Simulation summary

Calculations on an Si atom occupying an Zr site in amorphous Ni$_{50}$Zr$_{50}$ (average over sites) with RPBE on r2SCAN geometries (remark: not checked against measurements; a learned potential made the glass; only 1 site gave a value; sites were chosen for an easy hop of the host's atom) yield a barrier to hop into a neighbouring Zr vacancy of 0.40 eV. Calculations on an Pt atom occupying an Zr site in amorphous Ru$_{50}$Zr$_{50}$ (average over sites) with r2SCAN (remark: not checked against measurements; a learned potential made the glass; some hops end in hardly any well; only 1 site gave a value; sites were chosen for an easy hop of the host's atom) yield a barrier to hop into a neighbouring Zr vacancy of 0.43 eV.